We ran r²SCAN+rVV10 on Ba2GeSe2S2 (#11) and found that its gap slope with pressure is -10.6 meV/GPa, its computed gap slope with log volume is 0.36 eV, its computed least direct gap slope with log volume is 0.36 eV and its hydrostatic bulk modulus is 33.7 GPa.

When Fe2K3Se4 (#62) is calculated with r²SCAN+rVV10, the gap slope with pressure is -1.5 meV/GPa, the computed gap slope with log volume is 0.04 eV, the computed least direct gap slope with log volume is -0.03 eV, the log moment slope with log volume is 0.09 and the hydrostatic bulk modulus is 24.8 GPa.

When CrIrF6 (R-3) is calculated with r²SCAN+U, the gap slope with pressure is 46.9 meV/GPa, the computed gap slope with log volume is -2.49 eV, the computed least direct gap slope with log volume is -3.10 eV, the log moment slope with log volume is 0.10 and the hydrostatic bulk modulus is 53.2 GPa.

When Rb2Mn2C12O12·2H2O (P21/c) is calculated with r²SCAN+rVV10, the gap slope with pressure is -132 meV/GPa, the computed gap slope with log volume is 5.40 eV, the log moment slope with log volume is 0.03 and the hydrostatic bulk modulus is 41.0 GPa.

We ran r²SCAN+U on NbTaFeO6 (#102) and found that its gap slope with pressure is -14.9 meV/GPa, its computed gap slope with log volume is 2.96 eV, its computed least direct gap slope with log volume is 2.77 eV, its log moment slope with log volume is 0.08 and its hydrostatic bulk modulus is 200 GPa.

When Cr2S3O12 (#148) is calculated with r²SCAN+U, the gap slope with pressure is 52.5 meV/GPa, the computed gap slope with log volume is -3.35 eV, the computed least direct gap slope with log volume is -3.37 eV, the log moment slope with log volume is 0.01 and the hydrostatic bulk modulus is 63.8 GPa.

When NiV2O10P2 (#14) is calculated with r²SCAN+U, the gap slope with pressure is -21.2 meV/GPa, the computed gap slope with log volume is 2.19 eV, the computed least direct gap slope with log volume is 2.14 eV, the log moment slope with log volume is 0.15 and the hydrostatic bulk modulus is 103 GPa.

When CaCrO5P (#15) is calculated with r²SCAN+U, the gap slope with pressure is 17.4 meV/GPa, the computed gap slope with log volume is -2.18 eV, the computed least direct gap slope with log volume is -1.90 eV, the log moment slope with log volume is 0.14 and the hydrostatic bulk modulus is 125 GPa.

We ran r²SCAN+rVV10 on C5H12BaCl2O11P2 (#12) and found that its gap slope with pressure is 22.6 meV/GPa, its computed gap slope with log volume is -0.43 eV, its computed least direct gap slope with log volume is -0.45 eV and its hydrostatic bulk modulus is 18.9 GPa.

When otavite (CdCO3) is calculated with DFT (r2SCAN), the gap slope with pressure is 58.5 meV/GPa, the computed gap slope with log volume is -5.83 eV, the computed least direct gap slope with log volume is -4.30 eV and the hydrostatic bulk modulus is 99.8 GPa. In the lab, it shows a bulk modulus of 97 GPa.

When InPdF6 (#2) is calculated with DFT (r2SCAN), the gap slope with pressure is 21.0 meV/GPa, the computed gap slope with log volume is -0.64 eV, the computed least direct gap slope with log volume is -0.64 eV, the log moment slope with log volume is -0.11 and the hydrostatic bulk modulus is 30.4 GPa.

We ran r²SCAN+rVV10 on C4H11GaN2S2 (#14) and found that its gap slope with pressure is 79.2 meV/GPa, its computed gap slope with log volume is -1.58 eV, its computed least direct gap slope with log volume is -1.39 eV and its hydrostatic bulk modulus is 20.0 GPa.

We ran r²SCAN+rVV10 on CuCs2P (#63) and found that its gap slope with pressure is -73.9 meV/GPa, its computed gap slope with log volume is 1.66 eV, its computed least direct gap slope with log volume is 1.32 eV and its hydrostatic bulk modulus is 22.5 GPa.

We ran r²SCAN+rVV10 on C12H24MnN10O10 (#2) and found that its gap slope with pressure is -207 meV/GPa, its computed gap slope with log volume is 3.33 eV, its computed least direct gap slope with log volume is 3.30 eV, its log moment slope with log volume is 0.00 and its hydrostatic bulk modulus is 16.1 GPa.

We ran DFT (r2SCAN) on Mo2AgLaO8 (#82) and found that its gap slope with pressure is -46.8 meV/GPa, its computed gap slope with log volume is 3.80 eV, its computed least direct gap slope with log volume is 3.90 eV and its hydrostatic bulk modulus is 81.2 GPa.

When GaCdSbS (#160) is calculated with r²SCAN+rVV10, the gap slope with pressure is 39.0 meV/GPa, the computed gap slope with log volume is -2.26 eV, the computed least direct gap slope with log volume is -2.26 eV and the hydrostatic bulk modulus is 58.0 GPa.

We ran DFT (r2SCAN) on YLi3Se3 (#148) and found that its gap slope with pressure is -28.0 meV/GPa, its computed gap slope with log volume is 1.15 eV, its computed least direct gap slope with log volume is 0.23 eV and its hydrostatic bulk modulus is 41.0 GPa.

We ran r²SCAN+rVV10 on GaS (P-6m2) and found that its gap slope with pressure is -168 meV/GPa, its computed gap slope with log volume is 4.80 eV, its computed least direct gap slope with log volume is 1.11 eV and its hydrostatic bulk modulus is 28.6 GPa. In the lab, GaS (P63/mmc) shows a bulk modulus of 37 GPa.

We ran r²SCAN+rVV10 on CuBiP2Se6 (#163) and found that its gap slope with pressure is -16.3 meV/GPa, its computed gap slope with log volume is 0.40 eV, its computed least direct gap slope with log volume is 0.66 eV and its hydrostatic bulk modulus is 24.5 GPa.

When chalcopyrite ZnGeAs2 (#122) is calculated with DFT (r2SCAN), the gap slope with pressure is 92.6 meV/GPa, the computed gap slope with log volume is -6.47 eV, the computed least direct gap slope with log volume is -6.47 eV and the hydrostatic bulk modulus is 69.9 GPa. Experiment gives it a pressure slope of the gap of 97 meV/GPa (direct gap).

When CaYCuSe3 (Cmcm) is calculated with DFT (r2SCAN), the gap slope with pressure is -13.2 meV/GPa, the computed gap slope with log volume is 0.70 eV, the computed least direct gap slope with log volume is -0.27 eV and the hydrostatic bulk modulus is 53.2 GPa.

We ran DFT (r2SCAN) on Ga10Ba3GeO20 (#12) and found that its gap slope with pressure is 47.7 meV/GPa, its computed gap slope with log volume is -5.79 eV, its computed least direct gap slope with log volume is -5.83 eV and its hydrostatic bulk modulus is 121 GPa.

We ran DFT (r2SCAN) on TaEuO4 (#13) and found that its gap slope with pressure is 20.1 meV/GPa, its computed gap slope with log volume is -2.99 eV, its computed least direct gap slope with log volume is -2.18 eV, its log moment slope with log volume is 0.08 and its hydrostatic bulk modulus is 149 GPa.

When In2CaO4 (#62) is calculated with DFT (r2SCAN), the gap slope with pressure is 32.4 meV/GPa, the computed gap slope with log volume is -4.80 eV, the computed least direct gap slope with log volume is -4.72 eV and the hydrostatic bulk modulus is 148 GPa.

When PrEr3S6 (P21/m) is calculated with DFT (r2SCAN) (remark: 4f levels left out), the gap slope with pressure is -36.4 meV/GPa, the computed gap slope with log volume is 2.88 eV, the computed least direct gap slope with log volume is 2.88 eV and the hydrostatic bulk modulus is 79.2 GPa.

We ran r²SCAN+U on kutnahorite (CaMnC2O6) and found that its gap slope with pressure is -34.3 meV/GPa, its computed gap slope with log volume is 3.14 eV, its log moment slope with log volume is 0.04 and its hydrostatic bulk modulus is 91.4 GPa.

We ran DFT (r2SCAN) on In2ZnAg2S5 (#8) and found that its gap slope with pressure is 31.7 meV/GPa, its computed gap slope with log volume is -1.97 eV, its computed least direct gap slope with log volume is -1.96 eV and its hydrostatic bulk modulus is 62.0 GPa.

When Zn2Cu2Ca3P4 (#164) is calculated with DFT (r2SCAN), the gap slope with pressure is -5.7 meV/GPa, the computed gap slope with log volume is 0.43 eV, the computed least direct gap slope with log volume is -1.16 eV and the hydrostatic bulk modulus is 76.1 GPa.

When cobaltaustinite (CaCoAsO5H) is calculated with r²SCAN+U, the gap slope with pressure is -5.9 meV/GPa, the computed gap slope with log volume is 0.58 eV, the computed least direct gap slope with log volume is 0.76 eV, the log moment slope with log volume is 0.00 and the hydrostatic bulk modulus is 97.7 GPa.

We ran r²SCAN+rVV10 on Tl2HgSnSe4 (I-42m) and found that its gap slope with pressure is -174 meV/GPa, its computed gap slope with log volume is 5.33 eV, its computed least direct gap slope with log volume is 2.86 eV and its hydrostatic bulk modulus is 30.7 GPa.

When Ca4Hf4O11 (Pm) is calculated with DFT (r2SCAN), the gap slope with pressure is -5.0 meV/GPa, the computed gap slope with log volume is 0.72 eV, the computed least direct gap slope with log volume is 0.72 eV and the hydrostatic bulk modulus is 146 GPa.

We ran DFT (r2SCAN) on WTiZnO6 (#163) and found that its gap slope with pressure is -3.6 meV/GPa, its computed gap slope with log volume is 0.53 eV, its computed least direct gap slope with log volume is 1.37 eV and its hydrostatic bulk modulus is 146 GPa.